- Al at the Σ13 (510)[001] symmetric tilt grain boundary in fcc Cu, one solute atom per 0.98 nm²: GGA-PBEsol (remark: the same calculation in r2SCAN missed its lab check) segregation energy from a substitutional site in bulk Cu (negative if bound) (most stable site) -0.25 eV
- interfacial In in the Cu(111)/N-TiN(111) coincidence interface (N-terminated TiN), areal solute density 1/0.66 nm⁻², commensurate 4:3 surface cells, θ = 30°, ε(TiN) = -2.4%, -2.4%: GGA-PBEsol (remark: not checked against measurements; an idealized interface, with no sites tried inside the TiN) segregation energy from a substitutional site in bulk Cu (negative if bound) (most stable site) -0.03 eV
- P at the Cu(111)/TaN(0001) coincidence interface with Ta-terminated WC-type TaN, substitutional at the most loosely packed Cu site, 0.66 nm² per solute, 4:3 supercell matching, rotation 30°, in-plane strain in TaN of -0.6% and -0.6%: r²SCAN (remark: not checked against measurements; an idealized interface, with no sites tried inside the TaN) segregation energy from a substitutional site in bulk Cu (negative if bound) -0.68 eV
- Mo at the Cu/β-Si₃N₄ coincidence phase boundary, (111) plane of Cu against (0001) plane of β-Si₃N₄, areal solute density 1/0.50 nm⁻², commensurate 9:1 surface cells, θ = 0°, ε(Si₃N₄) = -0.3%, -0.3%: RPBE (remark: not checked against measurements; an idealized interface, with no sites tried inside the Si3N4) segregation energy from a substitutional site in bulk Cu (negative if bound) (most stable site) -0.64 eV
- Sn at the coherent interface of Cu(111) with two sheets of h-BN, substituting on the most compressed Cu site, one solute atom per 0.66 nm², matched at 1:1 surface cells, rotated by 0°, BN strained by 0.7% and 0.7%: r²SCAN+rVV10 (remark: not checked against measurements; an idealized interface, with no sites tried inside the BN) segregation energy from a substitutional site in bulk Cu (negative if bound) 0.15 eV
- silver at the coincidence-lattice interface between the (111) face of Cu and the (0001) face of Ru, 1 solute per 0.72 nm², 13:12 surface unit cell match, twist angle 16.1°, Ru strain -2.7% and -2.7%: r²SCAN (remark: not checked against measurements; an idealized interface, with no sites tried inside the Ru) segregation energy from a substitutional site in bulk Cu (negative if bound) (most stable site) -0.03 eV
- Ag at the Cu(111)/Al-terminated wurtzite AlN(0001) coincidence interface, areal solute density 1/0.72 nm⁻², commensurate 13:9 surface cells, θ = 13.9°, ε(AlN) = -2.2%, -2.2%: r²SCAN (remark: not checked against measurements; an idealized interface, with no sites tried inside the AlN) segregation energy from a substitutional site in bulk Cu (negative if bound) (most stable site) -0.27 eV
- Ti solute at the Cu(111)∥bcc-Ta(110) CSL interface, replacing one Cu atom 3.2 Å from the interface, one solute per 0.78 nm², 14:10 commensurate surface cells, twist angle 10.2°, in-plane strains of 3.1% and -2.7% in Ta: r²SCAN (remark: not checked against measurements; an idealized interface, with no sites tried inside the Ta) segregation energy from a substitutional site in bulk Cu (negative if bound) -0.24 eV
- Si at the coincidence boundary between Cu (111) and 3C-SiC (-1-1-1) terminated by C, areal solute density 1/0.72 nm⁻², commensurate 13:9 surface cells, θ = 13.9°, ε(SiC) = -1.4%, -1.4%: r²SCAN (remark: not checked against measurements; an idealized interface, with no sites tried inside the SiC) segregation energy from a substitutional site in bulk Cu (negative if bound) (most stable site) -0.56 eV